According to band alignment in G0W0 (on r²SCAN's bands), the (0 1 0) face of orthorhombic sodium tantalum oxide (Pnma) (against: water) has a margin for making hydrogen at pH 7 by G0W0 of 1.64 eV, a margin for making oxygen at pH 7 by G0W0 of 1.75 eV and a limiting margin for splitting neutral water by G0W0 of 1.64 eV.